Simulation summary

Task: estimate the Boltzmann equation in r²SCAN result for orthorhombic InLuCa2Te4 (Cmmm, No. 65) (temperature: 300).
Answer: mean lattice thermal conductivity at 300 K by the Boltzmann equation in r2SCAN 2.46 W/(m K), lattice thermal conductivity in its worst direction at 300 K by the Boltzmann equation in r2SCAN 2.28 W/(m K), ratio of the best direction's lattice thermal conductivity to the worst's at 300 K by the Boltzmann equation in r2SCAN 1.20, mean width of the phonons, as a share of their frequency, in r2SCAN at 300 K 2.2 % and share of the lattice thermal conductivity that is tunnelling between modes at 300 K by the Boltzmann equation in r2SCAN 5.12 %

Task: estimate the phonons alone in r²SCAN, at 300 K result for rhombohedral Cu2YCa2Si2S (R-3m, No. 166).
Answer: mean free path of electrons at 300 K in r2SCAN, with any correction for spin-orbit coupling 10.8 nm and phonon-limited resistivity at 300 K in r2SCAN, with any correction for spin-orbit coupling 25.43 μΩ cm

Task: estimate the a learned potential, harmonic, on a structure that the potential relaxed and DFT didn't result for hexagonal Ca2O2F2 (P6_3/mmc, No. 194).
Answer: lowest optical phonon at Γ (negative if imaginary) by a learned potential 97 cm⁻¹, highest phonon at Γ without the LO shift by a learned potential 924 cm⁻¹, lowest phonon among the waves that double the cell (negative if imaginary) by a learned potential 53 cm⁻¹, most imaginary phonon (negative, or 0 if there is none) by a learned potential 0 cm⁻¹, top of the phonon spectrum by a learned potential 924 cm⁻¹ and mean phonon frequency by a learned potential 283 cm⁻¹

Task: estimate the DFT (r2SCAN) result for CsInO2 (Pnma).
Answer: shear modulus 11 GPa and Young's modulus 31 GPa

Task: estimate the r²SCAN+rVV10 result for tetragonal Y5LaCa2Te8 (P4/mmm, No. 123).
Answer: ratio of the second-greatest to the greatest of the three principal plasma energies 1, share of sunlight that a flat surface absorbs 52 %, transmittance of daylight through a film 200 nm thick 10 %, plasmonic quality −ε1/ε2 at 555 nm 0.00, reflectance at 555 nm 7 % and contrast of the reflectance between polarisations at 555 nm 0 points

Q: What does strained cells' levels (r²SCAN, without spin-orbit coupling) give for Ru2InGa4Al (Pnnm) (temperature: 600, bands: hse06, carriers: holes, doping: 19)?
A: The holes' deformation potential is 2.5 eV.

Q: What does DFT (r2SCAN) give for tetragonal ZrHf2ScN4 (P4/mmm, No. 123)?
A: The calculated band gap is 0.0 eV.

Task: estimate the r²SCAN+rVV10 result for orthorhombic MoMgTeO6 (P2_12_12, No. 18).
Answer: shear modulus 37 GPa and Young's modulus 94 GPa

Task: estimate the DFT (r2SCAN) result for Sr2EuMgSi2O8 (P2/c) (temperature: 300) (remark: without scattering by spins).
Answer: lattice thermal conductivity in its best direction at 300 K by the Boltzmann equation in r2SCAN 1.49 W/(m K), mean lattice thermal conductivity with one isotope of each element at 300 K by the Boltzmann equation in r2SCAN 1.44 W/(m K), lattice thermal conductivity along a at 300 K by the Boltzmann equation in r2SCAN 1.44 W/(m K), lattice thermal conductivity along b at 300 K by the Boltzmann equation in r2SCAN 1.44 W/(m K) and lattice thermal conductivity along c at 300 K by the Boltzmann equation in r2SCAN 1.43 W/(m K)

Task: estimate the hybrid DFT (HSE06) result for monoclinic MoNbTiSb2Te5 (Cm, No. 8).
Answer: calculated band gap 1.0 eV

Q: What does an independent-particle absorption spectrum (r²SCAN, shifted to HSE06's gap) give for monoclinic Ga2Cd3Si2As2P2S4 (P2, No. 3) (gap: HSE06, wavelength: 532, thickness: 500)?
A: The calculated height of the onset of absorption above the band gap is 0.20 eV, the refractive index at 532 nm is 3.03 and the birefringence at 532 nm is 0.100.

Task: estimate the DFT (r2SCAN) result for trigonal BeRe2B3 (P3m1, No. 156).
Answer: reflectance at 58.4 nm by TDDFT 44.6 %, reflectance at 30.4 nm by TDDFT 0.68 %, depth of absorption at 58.4 nm by TDDFT 5.8 nm and depth of absorption at 30.4 nm by TDDFT 48.0 nm

Q: What does DFT (r2SCAN) give for hexagonal Sc4KSbS4 (P6_3/mmc, No. 194)?
A: The density is 3.67 g/cm³, the energy above competing phases is 29 meV/atom, the cohesive energy is 4.99 eV/atom and the states at Fermi level is 0.40 per eV per atom.

Q: What does r²SCAN+rVV10 give for Li8Cu3HgGe4 (P-43m)?
A: The contrast of the reflectance between polarisations at 633 nm is 0 points and the redness a* less yellowness b* is 50.

Task: estimate the DFT (r2SCAN) result for orthorhombic Sc2PbS4(100) (Pnma, No. 62).
Answer: ionization potential 5.5 eV

Q: What does DFT (r2SCAN) give for hexagonal Mg6Ca3Ge2Si3(11-21) (P6_3/m, No. 176) (remark: may be polar)?
A: The surface energy is 1.0 J/m².

Task: estimate the DFT (r2SCAN) result for rhombohedral Ta4Pb3O13 (R3m, No. 160).
Answer: density 8.71 g/cm³, energy above competing phases 13 meV/atom and cohesive energy 6.46 eV/atom

Q: What does r²SCAN with the coupling to phonons give for monoclinic Be4Cu (P2_1/m, No. 11)?
A: The Sommerfeld coefficient γ in r2SCAN, with any correction for spin-orbit coupling is 3.24 mJ/(mol K²).

Q: What does Boltzmann equation in PET-MAD, on a structure that the potential relaxed and DFT didn't give for trigonal Zn3NF3 (P-3m1, No. 164) (temperature: 300)?
A: The mean lattice thermal conductivity at 300 K by the Boltzmann equation in a learned potential is 2.26 W/(m K), the lattice thermal conductivity in its best direction at 300 K by the Boltzmann equation in a learned potential is 2.63 W/(m K), the lattice thermal conductivity in its worst direction at 300 K by the Boltzmann equation in a learned potential is 1.52 W/(m K), the ratio of the best direction's lattice thermal conductivity to the worst's at 300 K by the Boltzmann equation in a learned potential is 1.73, the mean lattice thermal conductivity with one isotope of each element at 300 K by the Boltzmann equation in a learned potential is 2.28 W/(m K) and the mean width of the phonons, as a share of their frequency, at 300 K by the Boltzmann equation in a learned potential is 4.70 %.

Task: estimate the hybrid DFT (HSE06) result for tetragonal GdOBr (P4/nmm, No. 129).
Answer: calculated band gap 5.6 eV

Q: What does hybrid DFT (HSE06) give for Cs4ZnSnBi2Te2 (C2/m)?
A: The calculated band gap is 1.1 eV.

Task: estimate the r²SCAN, from the optical spectrum result for orthorhombic K5O (Pmmn, No. 59).
Answer: plasma energy of the free electrons 2.69 eV

Task: estimate the DFT (r2SCAN) result for hexagonal MnNa6O4 (P6_3mc, No. 186).
Answer: bulk modulus 59 GPa

Q: What does r²SCAN+U, with HSE06's ε∞ give for triclinic Ti5Mn6Ge7O30 (P-1, No. 2)?
A: The static dielectric constant is 26.